First-principles data

compound; system; method; result
the transition state of the gas-phase ligand exchange Rh(CH2CHCH2)3 + TiCl4 → Rh(CH2CHCH2)2Cl + Ti(CH2CHCH2)Cl3; singlet path, step 1 of 2; ωB97X-D3(BJ); "r(Ti–C) for the bond made in the reaction 2.21 Å; MBO(Ti–C) for the bond formed during the reaction 0.86"
the transition state of the gas-phase ligand exchange Ti(CH3)2Cp2 + SiH2Cl2 → Ti(CH3)Cp2Cl + SiH2ClCH3; singlet path; ωB97X-D3(BJ); "bond-breaking Ti···C distance 2.63 Å; MBO(Ti–C) for the breaking bond 0.37; bond-breaking Si···Cl distance 2.58 Å; MBO(Si–Cl) for the breaking bond 0.48; length of the developing titanium–chlorine bond 3.70 Å; MBO(Ti···Cl) for the bond being formed 0.15"
Ti(CH₃)Cl₃ + SiCl₄ → TiCl₄ + SiCl₃CH₃ TS (ligand exchange, gas phase); singlet pathway; ωB97X-D3(BJ); "bond-breaking Ti···C distance 2.24 Å; MBO(Ti–C) for the breaking bond 0.68; bond-breaking Si···Cl distance 2.09 Å; MBO(Si–Cl) for the breaking bond 0.99; length of the developing titanium–chlorine bond 2.65 Å; MBO(Ti···Cl) for the bond being formed 0.38"
the gas-phase silylation Ti(CH3)Cl3 + Si2Cl6 → Ti(SiCl3)Cl3 + SiCl3CH3; -; ωB97X-D3(BJ); "length of the first reactant's titanium–carbon bond undergoing reaction 2.01 Å; MBO(Ti–C) for the reacting bond in the first reactant 1.20; Hirshfeld partial charge on the Ti atom of the first reactant 0.45 e; second-reactant Si-Si bond length for the bond that reacts 2.31 Å; Si-Si Mayer bond order (reacting bond, second reactant) 0.90; Hirshfeld partial charge on Si at the reaction site of the second reactant 0.24 e"
transition state of the gas-phase ligand exchange TiCpCl3 + AlH3 → TiHCl3 + AlH2Cp; step 1 of 2 on the singlet surface; ωB97X-D3(BJ); "r_Ti–C (bond cleaved in the reaction) 2.33 Å; Mayer bond order of the Ti–C bond broken in the reaction 2.06; r_Al–H (bond cleaved in the reaction) 1.57 Å; Mayer bond order of the Al–H bond broken in the reaction 0.84; r(Ti–H) for the bond made in the reaction 2.57 Å; MBO(Ti–H) for the bond formed during the reaction 0.12"